Calculated properties

Crystal, System, Method, Remark, ΔG°(25 °C) [kJ mol⁻¹]
"aqueous conversion of [CeBr(H2O)8]²⁺ (tricapped trigonal prismatic, doublet) to [CeBr(H2O)7]²⁺ (dodecahedral, doublet)", atom balance closed with H2O(liq), LC-ωPBE-D3(BJ)/SMD//B3LYP-D4 with no outer waters, not checked against measurements, -2.1
"aqueous conversion of [Ni(NH2O)(H2O)5]⁺ (octahedral, triplet, ligand bound by 1 amine N) to [Ni(NH2OH)(OH)(H2O)4]⁺ (octahedral, triplet, ligand bound by 1 O on N, protonated at amine N)", "balanced by liquid water; ligand, in any protonation state: hydroxylamine", r2SCAN-D4/SMD//B3LYP-D4 with no outer waters, not checked against measurements, -1.4
conversion of singlet octahedral [InCl(OH)(H₂O)₄]⁺ to singlet trigonal bipyramidal [InCl(OH)(H₂O)₃]⁺ in aqueous solution, atom balance closed with H2O(liq), PBE0-D3(BJ)/SMD//B3LYP-D4 with no outer waters, not checked against measurements, 6.2
"aqueous conversion of [Zr(C2H4NO2)2(OH)2(H2O)2] (dodecahedral, singlet, ligand bound by 2 amine N and 2 carboxyl O) to [Zr(C2H4NO2)(C2H5NO2)(OH)3] (octahedral, singlet, ligand bound by 1 amine N and 2 carboxyl O, protonated at amine N)", "balanced by liquid water; ligand, in any protonation state: glycinate", ωB97M-V/SMD//B3LYP-D4 with 12 explicit outer waters and a learned potential's vibrations, not checked against measurements; unsure by about 10 kJ/mol, 13.0
"aqueous conversion of [Zn(C2H4NO2)(H2O)4]⁺ (octahedral, singlet, ligand bound by 1 amine N and 1 carboxyl O) to [Zn(C2H4NO2)(H2O)3]⁺ (trigonal bipyramidal, singlet, ligand bound by 1 amine N and 1 carboxyl O)", "balanced by liquid water; ligand, in any protonation state: glycinate", ωB97M-V/SMD//B3LYP-D4 with no outer waters, not checked against measurements, 5.0
"the aqueous conversion of [In(C6H4O2)2(H2O)2]⁻ (octahedral, singlet, ligand bound by 4 phenolic O) to [In(C6H4O2)(C6H5O2)(OH)(H2O)2]⁻ (octahedral, singlet, ligand bound by 3 phenolic O, protonated at phenolic O)", "balanced by liquid water; ligand, in any protonation state: catecholate", ωB97M-V/SMD//B3LYP-D4 with no outer waters, not checked against measurements, 20.5
"aqueous conversion of [Ca(C2H4O7P2)(H2O)4]²⁻ (distorted pentagonal bipyramidal, singlet, ligand bound by 3 phosphoryl O, protonated at alcohol O) to [Ca(C2H4O7P2)(H2O)5]²⁻ (pentagonal bipyramidal, singlet, ligand bound by 2 phosphoryl O, protonated at alcohol O)", "balanced by liquid water; ligand, in any protonation state: 1-hydroxyethane-1,1-diphosphonate", LC-ωPBE-D3(BJ)/SMD//B3LYP-D4 with no outer waters, not checked against measurements, 6.4
"aqueous conversion of [AsO2(HO2)2(OH)]²⁻ (trigonal bipyramidal, singlet, ligand bound by 2 O, protonated at O ×2) to [AsO(HO2)2(OH)3]²⁻ (octahedral, singlet, ligand bound by 2 O, protonated at O ×2)", "balanced by liquid water; ligand, in any protonation state: peroxide", ωB97M-V/SMD//B3LYP-D4 with no outer waters, not checked against measurements, 23.2
"the aqueous conversion of [Zn(C2H7NO)(H2O)4]²⁺ (octahedral, singlet, ligand bound by 1 alcohol OH and 1 amine N, protonated at coordinated alcohol O) to [Zn(C2H7NO)(H2O)5]²⁺ (octahedral, singlet, ligand bound by 1 amine N, protonated at alcohol O)", "balanced by liquid water; ligand, in any protonation state: ethanolamine", ωB97M-V/SMD//B3LYP-D4 with 12 explicit outer waters and a learned potential's vibrations, not checked against measurements; unsure by about 10 kJ/mol, 16.0
"aqueous conversion of [TiO(CHO2)(OH)(H2O)3] (distorted octahedral, singlet, ligand bound by 1 carboxyl O) to [Ti(CH2O2)(OH)4] (trigonal bipyramidal, singlet, ligand bound by 1 carboxyl O, protonated at carboxyl O)", "balanced by liquid water; ligand, in any protonation state: formate", ωB97M-V/SMD//B3LYP-D4 with no outer waters, not checked against measurements, 3.8
"aqueous conversion of [Ba(C4H4O6)(H2O)7] (distorted bicapped square antiprismatic, singlet, ligand bound by 2 alcohol OH and 1 carboxyl O, protonated at coordinated alcohol O ×2) to [Ba(C4H4O6)(H2O)5] (dodecahedral, singlet, ligand bound by 2 alcohol OH and 1 carboxyl O, protonated at coordinated alcohol O ×2)", "balanced by liquid water; ligand, in any protonation state: L-tartrate", ωB97M-V/SMD//B3LYP-D4 with no outer waters, not checked against measurements, -20.3
"aqueous conversion of [Ta(O2)(OH)3(H2O)2] (distorted pentagonal bipyramidal, singlet, ligand bound by 2 O) to [Ta(O2)(OH)3(H2O)] (octahedral, singlet, ligand bound by 2 O)", "balanced by liquid water; ligand, in any protonation state: peroxide", r2SCAN-D4/SMD//B3LYP-D4 with no outer waters, not checked against measurements, 12.1
"aqueous conversion of [Ti(HCO3)(OH)3(H2O)2] (distorted octahedral, singlet, ligand bound by 1 O, protonated at O) to [Ti(CO3)(OH)2(H2O)2] (octahedral, singlet, ligand bound by 2 O)", "balanced by liquid water; ligand, in any protonation state: carbonate", LC-ωPBE-D3(BJ)/SMD//B3LYP-D4 with no outer waters, not checked against measurements, -6.2
"aqueous conversion of [CuF2(H2O)4] (octahedral, doublet) to [CuF2(H2O)2] (square planar, doublet)", atom balance closed with H2O(liq), LC-ωPBE-D3(BJ)/SMD//B3LYP-D4 with no outer waters, not checked against measurements, -13.9
"aqueous conversion of [TaO(C2H4NO2)(OH)2(H2O)] (distorted octahedral, singlet, ligand bound by 1 amine N and 1 carboxyl O) to [Ta(C2H4NO2)(OH)4] (octahedral, singlet, ligand bound by 1 amine N and 1 carboxyl O)", "balanced by liquid water; ligand, in any protonation state: glycinate", LC-ωPBE-D3(BJ)/SMD//B3LYP-D4 with no outer waters, not checked against measurements, -10.8
"aqueous conversion of [Zn(SO4)(OH)(H2O)4]⁻ (octahedral, singlet, ligand bound by 1 sulfuryl O) to [Zn(SO4)(OH)(H2O)3]⁻ (trigonal bipyramidal, singlet, ligand bound by 1 sulfuryl O)", "balanced by liquid water; ligand, in any protonation state: sulfate", r2SCAN-D4/SMD//B3LYP-D4 with no outer waters, not checked against measurements, -8.2
"aqueous conversion of [Fe(C7H3NO4)(H2O)3]⁺ (octahedral, sextet, ligand bound by 2 carboxyl O and 1 ring N) to [Fe(C7H3NO4)(H2O)4]⁺ (pentagonal bipyramidal, sextet, ligand bound by 2 carboxyl O and 1 ring N)", "balanced by liquid water; ligand, in any protonation state: dipicolinate", ωB97M-V/SMD//B3LYP-D4 with 12 explicit outer waters and a learned potential's vibrations, not checked against measurements; unsure by about 10 kJ/mol; a structure keeps a stray imaginary mode, 9.0
"aqueous conversion of [Hf(HO2)2(O2)(OH)2]²⁻ (distorted pentagonal bipyramidal, singlet, ligand bound by 4 O and 1 OH, protonated at O and coordinated O) to [Hf(HO2)3(OH)3]²⁻ (pentagonal bipyramidal, singlet, ligand bound by 3 O and 1 OH, protonated at O ×2 and coordinated O)", "balanced by liquid water; ligand, in any protonation state: peroxide", PBE0-D3(BJ)/SMD//B3LYP-D4 with no outer waters, not checked against measurements, 17.9
"aqueous conversion of [Ti(C6H5O2)(OH)(H2O)4]²⁺ (octahedral, singlet, ligand bound by 1 phenolic O, protonated at phenolic O) to [TiO(C6H6O2)(H2O)4]²⁺ (octahedral, singlet, ligand bound by 1 phenolic OH, protonated at coordinated phenolic O and phenolic O)", "balanced by liquid water; ligand, in any protonation state: catecholate", r2SCAN-D4/SMD//B3LYP-D4 with no outer waters, not checked against measurements, 34.9
"aqueous conversion of [Hg(NH3)2(H2O)3]²⁺ (trigonal bipyramidal, singlet) to [Hg(NH3)2]²⁺ (linear, singlet)", atom balance closed with H2O(liq), r2SCAN-D4/SMD//B3LYP-D4 with no outer waters, not checked against measurements, 2.7
"aqueous conversion of [Cu(CH2N5)2(H2O)3] (square pyramidal, doublet, ligand bound by 2 ring N) to [Cu(CH2N5)2(H2O)4] (octahedral, doublet, ligand bound by 2 ring N)", "balanced by liquid water; ligand, in any protonation state: 5-aminotetrazolate", r2SCAN-D4/SMD//B3LYP-D4 with no outer waters, not checked against measurements, 7.3
"the aqueous conversion of [CeF2(OH)(H2O)2] (distorted trigonal bipyramidal, doublet) to [CeF2(OH)(H2O)3] (octahedral, doublet)", balanced by liquid water, PBE0-D3(BJ)/SMD//B3LYP-D4 with no outer waters, not checked against measurements, 7.9
"aqueous conversion of [Ti(H2PO2)(OH)3(H2O)2] (distorted octahedral, singlet, ligand bound by 1 O) to [TiO(H2PO2)(OH)(H2O)2] (trigonal bipyramidal, singlet, ligand bound by 1 O)", "balanced by liquid water; ligand, in any protonation state: hypophosphite", ωB97M-V/SMD//B3LYP-D4 with no outer waters, not checked against measurements, 9.1
"aqueous conversion of [ZrF(OH)3(H2O)2] (distorted octahedral, singlet) to [ZrF(OH)3(H2O)3] (pentagonal bipyramidal, singlet)", atom balance closed with H2O(liq), ωB97M-V/SMD//B3LYP-D4 with no outer waters, not checked against measurements, 28.7
"the aqueous conversion of [Ge(OH)3(H2O)2]⁺ (trigonal bipyramidal, singlet) to [Ge(OH)3(H2O)3]⁺ (octahedral, singlet)", balanced by liquid water, ωB97M-V/SMD//B3LYP-D4 with 12 explicit outer waters and a learned potential's vibrations, not checked against measurements; unsure by about 10 kJ/mol, 14.0
"aqueous conversion of [Ru(C6H5O7)(H2O)3] (octahedral, doublet, ligand bound by 1 alcohol O and 2 carboxyl O, protonated at carboxyl O) to [Ru(C6H5O7)(H2O)4] (octahedral, doublet, ligand bound by 1 alcohol O and 1 carboxyl O, protonated at carboxyl O)", "balanced by liquid water; ligand, in any protonation state: citrate", ωB97M-V/SMD//B3LYP-D4 with no outer waters, not checked against measurements, 40.4
"aqueous conversion of [Pb(OH)2(H2O)2] (distorted seesaw, singlet) to [Pb(OH)2(H2O)] (trigonal pyramidal, singlet)", atom balance closed with H2O(liq), LC-ωPBE-D3(BJ)/SMD//B3LYP-D4 with no outer waters, not checked against measurements, -8.5
"aqueous conversion of [Ta(HPO4)(OH)3(H2O)2] (distorted octahedral, singlet, ligand bound by 1 phosphoryl O, protonated at phosphoryl O) to [Ta(HPO4)(OH)3(H2O)] (octahedral, singlet, ligand bound by 2 phosphoryl O, protonated at phosphoryl O)", "balanced by liquid water; ligand, in any protonation state: phosphate", PBE0-D3(BJ)/SMD//B3LYP-D4 with no outer waters, not checked against measurements, -3.9
"aqueous conversion of [Ce(OH)3(H2O)4]⁺ (pentagonal bipyramidal, singlet) to [CeO(OH)(H2O)4]⁺ (octahedral, singlet)", atom balance closed with H2O(liq), LC-ωPBE-D3(BJ)/SMD//B3LYP-D4 with no outer waters, not checked against measurements, -26.5
"aqueous conversion of [Mn(NH2OH)(H2O)5]²⁺ (octahedral, sextet, ligand bound by 1 O on N, protonated at amine N) to [Mn(NH2OH)(H2O)6]²⁺ (capped trigonal prismatic, sextet, ligand bound by 1 amine N, protonated at O on N)", "balanced by liquid water; ligand, in any protonation state: hydroxylamine", PBE0-D3(BJ)/SMD//B3LYP-D4 with no outer waters, not checked against measurements, 18.3
"aqueous conversion of [SbF3(H2O)2] (roughly square pyramidal, singlet) to [SbF3(H2O)] (seesaw, singlet)", atom balance closed with H2O(liq), ωB97M-V/SMD//B3LYP-D4 with no outer waters, not checked against measurements, -6.7
"the aqueous conversion of [MoOF3(OH)2]²⁻ (octahedral, doublet) to [MoO2F3]²⁻ (trigonal bipyramidal, doublet)", balanced by liquid water, PBE0-D3(BJ)/SMD//B3LYP-D4 with no outer waters, not checked against measurements, 9.5